Computed values

At the r²SCAN+rVV10 with HSE06 band edges level, tantalum disulfide (0001) (P63/mmc) deposited on calcium tungstate (101) (I41/a) (remark: this method failed a lab check: a barrier's change between two metals on one substrate) shows an electron barrier of 4.56 eV and a hole barrier of 1.02 eV. At the r²SCAN+rVV10 with HSE06 band edges level, Ga(010) on Ta2O5(111) (B-type pentoxide structure) shows an electron barrier of 0.595 eV. According to r²SCAN+rVV10 with HSE06 band edges, TiW(110) (Fd-3m) [bcc (110)] deposited on silver molybdate (110) (Fd-3m) (remark: this method failed a lab check: a barrier's change between two metals on one substrate) has an electron barrier of 1.59 eV and a hole barrier of 1.90 eV. At the r²SCAN+rVV10 with HSE06 band edges level, discandium carbide (0001) (P-3m1) deposited on boron arsenide (111)B (F-43m) (remark: this method failed a lab check: a barrier's change between two metals on one substrate) shows an electron barrier of 0.926 eV and a hole barrier of 0.828 eV. According to r²SCAN+rVV10 with HSE06 band edges, Pm-3m FeCo(110) on Fddd Ag2SO4(011) (remark: this method failed a lab check: a barrier's change between two metals on one substrate) has an electron barrier of 0.902 eV and a hole barrier of 2.26 eV. According to r²SCAN+rVV10 with HSE06 band edges, single-layer indium monoselenide supported on nickel(100) (remark: the sheet didn't stay whole; this method failed a lab check: a barrier's change between two contacts, against spectra) has an electron barrier of 0.506 eV and a hole barrier of 1.91 eV. At the r²SCAN+rVV10 with HSE06 band edges level, titanium diboride (0001) (P6/mmm) deposited on germanium difluoride (101) (P212121) (remark: this method failed a lab check: a barrier's change between two metals on one substrate) shows an electron barrier of 3.08 eV and a hole barrier of 2.06 eV. According to r²SCAN+rVV10 with HSE06 band edges, YRh2(100) (Fd-3m) deposited on gallium nitride (11-20) (P63mc) (remark: this method failed a lab check: a barrier's change between two metals on one substrate) has an electron barrier of 1.31 eV and a hole barrier of 1.89 eV.